Simulation summary

compound  space group  functional  result
monoclinic In2ThSnTe4  P2/m  r²SCAN+rVV10  density-of-states mass of conduction electrons 2.5 mₑ; Nc at 300 K 9.8e+19 per cm³; energy difference between the first and second conduction bands 0.16 eV; mh* 0.24 mₑ; mh* (DOS) 0.39 mₑ; effective density of states in the valence band at 300 K 6.1e+18 per cm³
orthorhombic sodium trichloromercurate (NaHgCl3)  Pnma  r²SCAN+rVV10  ⟨q_Bader⟩(Na) 0.89 e; ⟨q_Bader⟩(Hg) 0.90 e; ⟨q_Bader⟩(Cl) -0.60 e
cubic GdCu4In  F-43m  r2SCAN meta-GGA  Gd 5d PDOS at EF (states/eV/Gd atom) 0.041; Gd 4f PDOS at EF (states/eV/Gd atom) 0.002; Cu 3d PDOS at EF (states/eV/Cu atom) 0.007; In 5s PDOS at EF (states/eV/In atom) 0.00; In 5p PDOS at EF (states/eV/In atom) 0.056
monoclinic Tl2NpPuSe4  P2/m  r²SCAN+rVV10  formation energy -1.39 eV/atom
tetragonal Fe4PdAl5  P4/mmm  r2SCAN meta-GGA  d ln μ/d ln V of the magnetic moment μ 2.24; bulk modulus (K) 121 GPa
rhombohedral Ba2Cu2Zn15  R-3m  r2SCAN meta-GGA  interband imaginary permittivity ε″ at 0.5 eV 131; interband imaginary permittivity ε″ at 0.75 eV 73; interband imaginary permittivity ε″ at 1 eV 51; interband imaginary permittivity ε″ at 1.25 eV 41; interband imaginary permittivity ε″ at 1.5 eV 33; interband imaginary permittivity ε″ at 2 eV 25
hexagonal Ca3NiGa3Si2  P-62m  r2SCAN meta-GGA  product of resistivity and electron mean free path along the least favourable axis 30.7 ×10⁻¹⁶ Ω m²
trigonal SrMg2Au2In  P-3m1  r2SCAN meta-GGA  product of resistivity and electron mean free path along the least favourable axis 26.6 ×10⁻¹⁶ Ω m²
Ca5Mg3Cl16  Cm  r²SCAN+rVV10  nearest-neighbour bond length d(Mg–Cl) 2.49 angstrom; nearest-neighbour bond length d(Ca–Cl) 2.68 angstrom
monoclinic Ga2I3  P2_1/c  r²SCAN+rVV10  C11 22.7 GPa; C12 9.0 GPa; C13 6.3 GPa; C22 20.4 GPa; C23 10.1 GPa; C33 18.9 GPa
hexagonal KSc(SeO3)2  P6_3mc  r²SCAN shifted to the HSE06 gap  direct absorption edge (α = 1 μm⁻¹) 6.08 eV; calculated absorption onset relative to the band gap 0.26 eV; direct absorption edge (α = 10 μm⁻¹) 6.23 eV; 589 nm absorption coefficient due to k-conserving transitions 0.00 per μm; maximum theoretical PV efficiency for a 0.5-micrometer-thick absorber (direct absorption only) 0.0 %
orthorhombic BaLaAg5Al5  Pmmm  r2SCAN meta-GGA  C44 37.9 GPa; C55 46.7 GPa; C66 48.4 GPa